DFT results

bare RuAl(110), surface Al atom (bonded to 6 Ru and 4 Al, and to I and Ti of the adsorbate; 0.1 Å below the adsorbate-free surface's top heavy atom; one of 2 alike) beside reacted TiI4 (split into I3Ti (on Al and Ru) and I (on Al and Ru)), coverage 1.00 per nm²
functional: RPBE ΔSCF on r²SCAN+rVV10 geometries
remark: its lab check passed, but had no case like this; other products may be lower
XPS chemical shift of Al 2p3/2 from the substrate component: 0.37 eV

amorphous InZnO_x (In/Zn = 2/1), In atom (neighbours O at 2.06, 2.08, 2.10, 2.19 and 2.23 Å; nearest metal Zn at 3.20 Å; 4.65 Å from the defect) at an O vacancy (charge +1; the missing O was bonded to 1 In and 3 Zn; nearest metals Zn at 1.9 Å, Zn at 2.4 Å, In at 2.4 Å, Zn at 2.5 Å and In at 3.3 Å)
functional: DFT (r2SCAN)
remark: a learned potential made the glass; this form is never the stable one in HSE06
s-like net spin within the atom's PAW radius: -0.001 electrons
np↑ − np↓ within the atomic PAW sphere: -0.002 electrons
d-projected spin population within the atomic PAW sphere: 0.000 electrons

amorphous InGaZnO4, In atom (with a share of the trapped electrons; neighbours O at 2.06, 2.33, 2.33 and 2.45 Å; nearest metal Zn at 2.68 Å; 4.58 Å from the defect) at interstitial H (charge -1; as a hydroxyl; nearest metals Zn at 2.1 Å, Ga at 2.4 Å, In at 2.5 Å, Zn at 2.6 Å and Zn at 2.7 Å)
functional: HSE06 ΔSCF on r²SCAN geometries
remark: not checked against measurements; a learned potential made the glass; metals trap two of the electrons, and in HSE06 such forms are almost never as stable as charge +1; includes a lasting rearrangement of the glass; without the cell's charged background, about 0.2 eV higher per unit of positive charge
In 3d binding energy relative to the average for indium in the defect-free film: -0.52 eV

BN [F-43m], interstitial H, in its lowest form at each charge
functional: DFT (r2SCAN)
remark: not checked against measurements
(-1/0) level relative to the valence band maximum: 3.43 eV
pressure coefficient of the (0/-1) transition level relative to the valence band maximum: -3 meV/GPa
pressure coefficient of the (0/-1) transition level relative to the conduction band, as depth below the CBM: 7 meV/GPa

a-InGaZnO (In:Ga:Zn = 3:1:2), In atom (neighbours O at 2.18, 2.18, 2.23, 2.25, 2.25 and 2.32 Å; nearest metal Ga at 3.05 Å; 2.59 Å from the defect) at interstitial H (charge +1; as a hydroxyl; nearest metals In at 2.6 Å, In at 2.6 Å, In at 2.7 Å, In at 3.1 Å and In at 3.3 Å)
functional: DFT (r2SCAN)
remark: not checked against measurements; a learned potential made the glass; without the cell's charged background, about 0.2 eV higher per unit of positive charge; with the core hole its sign may differ
initial-state In 1s core-level binding energy shift relative to the In average in the defect-free film: 0.39 eV
initial-state contribution to the In 1s binding energy shift, referenced to the same atom with no defect present: 0.29 eV

2×1 reconstruction of the clean Si(001) surface, reaction SiH2Cl2(g) → SiHCl2* + H* (dissociative adsorption; SiHCl2 goes to the C atom and H to the Si atom) at the two atoms of one dimer (bare Si and bare C), 2.36 nm² simulation cell
functional: r²SCAN+rVV10
remark: this method missed its lab check on barriers
forward reaction barrier from the adsorbed state: 0.23 eV
apparent barrier referenced to separated reactants: -0.28 eV
backward reaction barrier: 2.31 eV
overall activation energy, largest rise from any state to a later one: 0.23 eV

gaseous ReO2H, name: hydridodioxorhenium
functional: CCSD(T)//ωB97X-D3(BJ)
remark: not checked against measurements; a ground state's spin is unsure
adiabatic ionization energy: 9.29 eV
EA_vert: 2.40 eV
EA_ad: 2.52 eV

parallel-stacked bilayer MoS2 along the AbA BcB → AbA CaC sliding path, with -2% biaxial strain applied, stacking notation starts at the bottom, capitals mark anions
functional: DFT (LDA)
remark: not checked against measurements; the LDA lacks long-range dispersion
interlayer E_bind: 12.41 meV Å⁻²

TiSi2 [Fddd, #70], Cl interstitial defect, cell axes in order of increasing length a, b, c
functional: DFT (r2SCAN)
remark: not checked against measurements; a host atom left its site as it relaxed
formation energy relative to the most stable Cl site in the extreme Ti-rich limit, where a native defect has zero formation energy: 4.05 eV
formation energy relative to the most stable Cl site in the extreme Si-rich limit, where a native defect has zero formation energy: 2.44 eV
formation energy above that of the most favorable Cl site, for chemical potentials at the middle of their allowed range: 3.14 eV

freestanding HfO2 membrane with (110) faces and 6 cation layers, derived from the tetragonal P42/nmc polymorph, indices for (a, b, c) = (3.6, 3.6, 5.2) Å, 4 H2O(ads) per 26 Å² on each side
functional: one-shot HSE06 on r²SCAN+rVV10 orbitals and geometries
remark: not checked against measurements; some molecules are loosely bound and turn easily; the bare film was held to its symmetry; sensitive to the arrangement of H
ionization energy shift with respect to the bare film (referenced to the bulk band edge, average of both faces): -1.69 eV

polar dissociation of an isolated RuI2(CO) molecule to RuI(CO)⁺ and I⁻ by electron impact
functional: r²SCAN-D4//ωB97X-D3(BJ)
remark: not checked against measurements
0 K thermochemical limit for the reaction: 7.71 eV

adsorbate-free Sb-terminated Si(001) surface with 2×1 periodicity, neutral As atom on Si's site, 2.36 nm² simulation cell
functional: r²SCAN+rVV10
remark: includes a rearrangement of the surface
mean length of the As atom's bonds to the host (in the third atomic layer (under a dimer row)): 2.40 Å

surface decomposition of C2H4* to CH2CH* + H* on the Si termination of Mo5Si3(110)
functional: optB88-vdW//rev-vdW-DF2
remark: not checked against measurements
reaction energy with each species adsorbed separately: 0.19 eV

bare (0001) surface of α-Al2O3, surface Al atom (bonded to 3 O, and to N of the adsorbate; 0.5 Å above the adsorbate-free surface's top heavy atom) beside the adsorbed product of the step SiMe3(NMe2) → SiMe3* + NMe2*, θ = 0.73 nm⁻²
functional: r²SCAN ΔSCF on r²SCAN+rVV10 geometries
remark: its lab check passed, but had no case like this; the product may have lower forms
XPS chemical shift of Al 2p3/2 from the substrate component: -1.59 eV
Al 2p3/2 BE shift from the substrate line (initial-state part only): -1.85 eV
final-state contribution to the Al 2p3/2 core-level shift relative to the substrate peak: 0.26 eV

rutile TiO2 with 1 Ga for Ti and 1 Cl for O in 8 formula units, lowest arrangement found, stress-free, space group Cm, the ideal rutile cell's axes a ≤ b
functional: DFT-PBEsol
remark: not checked against measurements; the cell is polar, so this may be a frozen ferroelectric's response; undoped rutile TiO2 comes out much too soft; includes local shifts around the defects
P_ion (formal charges): 25.9 μC cm⁻²

a-InGaZnO (In:Ga:Zn = 1:1:2), Zn atom (bonded to 4 O; 3.47 Å from the defect) at an O vacancy holding one H (charge +1; as H on metal; the missing O was bonded to 1 In, 1 Ga and 2 Zn; nearest metals Zn at 1.9 Å, Ga at 1.9 Å, In at 2.2 Å, Zn at 2.4 Å and In at 3.4 Å)
functional: DFT (r2SCAN)
remark: such values missed their lab check; a learned potential made the glass
⁶⁷Zn NQCC (C_Q): 27.4 MHz
ηQ: 0.32

gas-phase dissociation SnMe3(OCH2CF3) → SnMe3 + OCH2CF3
functional: ωB97M-V//ωB97X-D3(BJ)
remark: not checked against measurements
bond dissociation energy at 0 K: 3.76 eV

gas-phase electron-impact dissociative ionization C2F5I + e⁻ → F⁺ + CF2ICF2 + 2e⁻, parent molecule: pentafluoroiodoethane
functional: CCSD(T)//ωB97X-D3(BJ)
0 K thermochemical limit for the reaction: 22.58 eV

amorphous GaZnO_x (Ga/Zn = 1/2), O atom (neighbours Ga at 1.87 Å (which has 4 O), Ga at 1.88 Å (4 O), Ga at 1.99 Å (4 O); 2.62 Å from the defect) at an O vacancy (charge +1; the missing O was bonded to 1 Ga and 2 Zn; nearest metals Ga at 1.8 Å, Zn at 2.1 Å, Zn at 2.3 Å, Zn at 3.2 Å and Ga at 3.4 Å)
functional: HSE06 on r²SCAN geometries
remark: not checked against measurements; a learned potential made the glass; it may ionize in a larger cell; this form is never the stable one in HSE06
¹⁷O a_iso: -124 MHz
smallest-magnitude principal value of the ¹⁷O hyperfine tensor: -114 MHz
intermediate-magnitude ¹⁷O A-tensor principal component: -114 MHz
largest-magnitude ¹⁷O A-tensor principal component: -144 MHz

a-Si3N4 with 4.3 NH2/nm² and 4.3 NH/nm², MoCl5 adsorbed on a full inhibitor layer of butanoic acid (bound by nPrCOOH + NH2* → C4H7O2* + NH3; 4.3 per nm²), 1.16 nm² periodic slab model
functional: HSE06-D3(BJ)//r²SCAN+rVV10
remark: not checked against measurements; its electronic state is in doubt; one patch of a glass that a learned potential made; the slab has a lower form
adsorption energy of the intact molecule, negative when bound: -0.62 eV

amorphous TiO2 with 4.1 OH per nm², reaction C3H9OSi* + H2 → C3H10OSi + H* at a full inhibitor layer of (dimethylamino)trimethylsilane (bound by SiMe3(NMe2) + H* → SiC3H9* + C2H7N; 3.4 per nm²), 1.46 nm² cell
functional: rev-vdW-DF2//r²SCAN+rVV10
remark: r2SCAN+rVV10 missed its lab check on layers' densities and losses; one patch of a glass that a learned potential made
transition-state energy relative to the adsorbed state: 1.76 eV
transition-state energy referenced to the reactants at infinite separation: 1.67 eV
ΔEr for forming the adsorbed products from the non-interacting reactants: 1.63 eV
net reaction energy with reactants and products at infinite separation: 2.12 eV
energy required to desorb the gaseous product: 0.49 eV

loss of one Cl atom from adsorbed SiCl3 to the Co/Si-terminated CoSi(100) surface, leaving SiCl2* and Cl*
functional: RPBE//rev-vdW-DF2
remark: not checked against measurements
reaction energy with each species adsorbed separately: 0.22 eV

a-InGaZnO (In:Ga:Zn = 2:1:2), In atom (bonded to 4 O; to 5 O without the defect; 2.59 Å from the defect) at an O vacancy holding one H (charge +1; as H on metal; the missing O was bonded to 3 In and 1 Zn; nearest metals Zn at 1.8 Å, In at 2.2 Å, In at 2.4 Å, In at 2.6 Å and In at 3.2 Å)
functional: DFT (r2SCAN)
remark: not checked against measurements; a learned potential made the glass; without the cell's charged background, about 0.2 eV higher per unit of positive charge; with the core hole its sign may differ
initial-state In 1s core-level binding energy shift relative to the In average in the defect-free film: 0.46 eV
initial-state contribution to the In 1s binding energy shift, referenced to the same atom with no defect present: 0.21 eV

amorphous InGaO_x (In/Ga = 1/5), nearest metal to an H on metal at an O vacancy holding one H (charge +1)
functional: HSE06 ΔSCF on r²SCAN geometries
remark: not checked against measurements; a learned potential made the glass; without the cell's charged background, about 0.2 eV higher per unit of positive charge; some sites include a lasting rearrangement of the glass
site-averaged Ga 2p CLS (6 Ga sites, site BE minus mean Ga BE in the defect-free film): 0.15 eV
Ga 2p BE shift vs. the defect-free film's Ga mean (lowest of 6 Ga sites): -0.33 eV
ΔBE(Ga 2p) relative to the Ga mean in the defect-free film (max of 6 Ga sites): 0.52 eV
Ga 2p core-level shift (CLS) from the mean Ga 2p binding energy of the defect-free film, averaged over the 3 sites with 3 O and 1 H nearest neighbours: 0.08 eV
Ga 2p core-level shift (CLS) from the mean Ga 2p binding energy of the defect-free film, averaged over the 3 sites with 4 O and 1 H nearest neighbours: 0.21 eV

uncovered Ru(0001) substrate, one impact of a neutral 35 eV Ar atom, incident along the normal, aimed at a point 0.1 Å from the middle of the widest gap between the top atoms, on a line that passes 1.46 Å from Ru at the top and 1.58 Å from Ru at the top, slab at 0 K
functional: r²SCAN molecular dynamics
remark: not checked against measurements; one trajectory, not a mean
number of substrate bonds left broken: 0.00

SiO2 on Si(001) (model 3), Si dangling bond (backed by three Si, a centre of the Pb family) with N in place of the Si (charge 0; 1.1 Å into the Si from the interface; nearest its centre are N at 0.0 Å, Si at 1.8 Å and Si at 1.8 Å) in a stack
functional: PBEsol on HSE06 geometries
remark: atoms' shifts narrowly missed their lab check; one small model of the interface
defect-induced ΔEB(Si 2p) (initial state, one atom 1.8 Å from the defect center, lower of 2 distinct values there): 0.51 eV
initial-state ΔBE(Si 2p) due to the defect (single atom, higher ΔBE of 2 site types 1.8 Å from defect center): 0.82 eV
initial-state Si 2p BE with the defect minus that without it, for one atom 1.9 Å from the defect center: 0.79 eV
initial-state O 1s BE with the defect minus that without it, for one atom 2.7 Å from the defect center: 0.14 eV
initial-state O 1s BE with the defect minus that without it, for one atom 3.0 Å from the defect center: 0.16 eV
average initial-state Si 2p BE shift due to the defect for the 2 atoms in the lower-valued of 2 groups 3.4 Å from its center: -0.12 eV

sphalerite-structure GaN:(Li,Zr) with 4.17 at.% Li and 8.33 at.% Zr relative to all cations, zero stress, one Ga42Zr4Li2N48 special quasirandom structure (SQS)
functional: HSE06 on r²SCAN+rVV10 geometries
remark: this method missed its lab check
theoretical E_gap (counting any defect levels): 2.5 eV

gaseous SiF(NMe2), name: (dimethylamido)fluorosilicon
functional: ωB97M-V//ωB97X-D3(BJ)
Si 3s component of the MO emptied upon vertical ionization: 42 %
Si 3p component of the MO emptied upon vertical ionization: 32 %
F 2p component of the MO emptied upon vertical ionization: 8 %
N 2p component of the MO emptied upon vertical ionization: 7 %
C 2p component of the MO emptied upon vertical ionization: 4 %
rms radius of the orbital vacated by ionization without geometry relaxation: 1.6 angstrom

MgO [Fm-3m], Ag on Mg's site, charge -1, no free-carrier scattering, 1e20 defects/cm³
functional: r²SCAN + T-matrix and Boltzmann transport
remark: this method missed its lab check on dopants that give free carriers; the defect's scattering is probably a little low
phonon thermal conductivity at 300 K with defect-induced force-constant changes but no mass difference: 42.2 W/m·K

gaseous GeCl(OEt), name: chloro(ethoxo)germanium
functional: ωB97M-V//ωB97X-D3(BJ)
ground-state spin multiplicity (2S + 1): 1

Al–Ag pair (neutral atoms, isolated), energetically most favorable electronic state identified
functional: scalar-relativistic r²SCAN
highest occupied molecular orbital energy at a separation of 1.1 Å: -4.40 eV
highest occupied molecular orbital energy at a separation of 1.2 Å: -4.14 eV
highest occupied molecular orbital energy at a separation of 1.3 Å: -3.97 eV
highest occupied molecular orbital energy at a separation of 1.4 Å: -3.85 eV
highest occupied molecular orbital energy at a separation of 1.5 Å: -4.14 eV
highest occupied molecular orbital energy at a separation of 1.6 Å: -4.20 eV

the Σ31 (7-32)[11-2] symmetric tilt grain boundary in bcc Ta
functional: r²SCAN + Landauer transport
remark: this method missed its lab check
resistance–area product (RA): 0.643 fΩ m²
electron reflection coefficient R (mean): 52.8 %
areal Landauer conductance: 0.8210 ×10¹⁵ S/m²